With r²SCAN+rVV10, we obtain for Ba2PtCu (R3m) an elastic stiffness C11 of 55.6 GPa, an elastic stiffness C12 of 25.6 GPa, an elastic stiffness C13 of 6.7 GPa, an elastic stiffness C33 of 25.3 GPa, an elastic stiffness C44 of 1.9 GPa and an elastic stiffness C14 of 1.0 GPa.